Calculated properties

Within PET-OMat-S (machine-learned potential), GaPu (Pm-3m, cubic) (remark: without LO-TO splitting) is found to have a highest-frequency Γ mode without LO–TO splitting of 138 cm-1.